Within PBEsol, a substitutional Ge impurity at the Ga site (GeGa) in In3Ga2AlAs6 in Pmm2, orthorhombic (1 of 4 replaced) (remark: doubtful) is found to have a substitution energy E_sub of 1.02 eV.

A substitutional Mo impurity at the W site (MoW) (site 1 of 2) in TaW4N5 in Cm, monoclinic (1 of 12 replaced) was studied in HSE06 (remark: doubtful: the cell isn't fully relaxed), where its mean density of states in a window of roughly ±0.4 eV centred on EF equals 0.370 states/eV per atom.

Mg12Zn2InGa3 in P-6, hexagonal was studied in MVS, where its mean density of states in a window of roughly ±0.4 eV centred on EF equals 0.317 states/eV per atom.

Within r²SCAN+D3(BJ)-ATM, a substitutional N impurity at the O site (NO) (site 1 of 2) in 6H-barium ruthenate (1 of 18 replaced) is found to have a mean density of states in a window of roughly ±0.4 eV centred on EF of 0.605 states/eV per atom.

A substitutional Be impurity at the Sn site (BeSn) in hexagonal Ni3Sn (1 of 6 replaced) was studied in PET-MAD-S 1.6 (machine-learned potential), where its substitution energy E_sub equals 0.61 eV.

Co substituting for Fe in Fe3GaSi2 in P6/mmm (16.7% Co) was studied in PBEsol, where its mean density of states in a window of roughly ±0.4 eV centred on EF equals 0.667 states/eV per atom, its degree of spin polarisation around EF equals -54.12 %, its total magnetic moment per cell equals 6.945 μ_B and its largest local magnetic moment (spin contribution) equals 1.464 μ_B.

Within HSE06, the In2GaAl2As5(010) surface in Imm2, orthorhombic (thickness t = 6.2 Å) is found to have a computed bandgap of 0.75 eV.

Within HSE06, MgTi3N in R-3m, rhombohedral is found to have a mean density of states in a window of roughly ±0.4 eV centred on EF of 0.490 states/eV per atom.